ordered TiS0.8Se1.2 [Cm], ordered, space group Cm, 47% unlike pairs by TM (remark: doubtful: it includes the strain energy of another functional's geometry) → ΔE relative to the C2/m ordered structure (53% unlike pairs) -2.735 meV atom⁻¹